Mn2BeAl [F-43m] | OFR2 | volume 10 Å³ per atom
NbSbSe4 [P3] | r²SCAN+rVV10 | density 5.70 g/cm³ | energy above competing phases 42 meV/atom | cohesive energy 3.99 eV/atom | states at Fermi level 0.24 per eV per atom